First-principles data

TiNb5N6 (titanium niobium nitride) (Cmmm, No. 65) by SCAN -> atomic volume 10.8 Å³ per atom
Ga2AlPSb2 (P3m1, No. 156) by PET-OMat-S (machine-learned potential) -> atomic volume 27.0 Å³ per atom